Computed values

[r2SCAN+rVV10] Sc3AsSe6 (Cm): volume per atom = 24.5 Å³/atom
[hybrid DFT (HSE06)] Lu2BeO4 (I4/mmm): calculated lowest direct bandgap = 3.56 eV
[hybrid DFT (HSE06)] zinc metasilicate (ZnSiO3) (Fmmm): calculated bandgap energy = 5.29 eV
[DFT (PBEsol)] YCr2Si2C (P4/mmm): shear modulus of elasticity = 118 GPa, E = 288 GPa
[DFT (r2SCAN)] Ir2Si3 (P63/mmc): net magnetic moment μ = 0.00 μB/atom
[DFT (r2SCAN)] Na2BaO2 (I-42d): crystal density = 3.66 g/cm^3, energy relative to competing phases = 207 meV/atom, atomisation energy per atom = 3.69 eV per atom
[DFT (PBEsol)] FeCoB (Fmmm): net magnetic moment μ = 0.92 μB/atom
[DFT (r2SCAN)] InWO (P-3): crystal density = 10.32 g/cm^3, atomisation energy per atom = 5.39 eV per atom, total DOS at the Fermi energy = 0.26 per eV per atom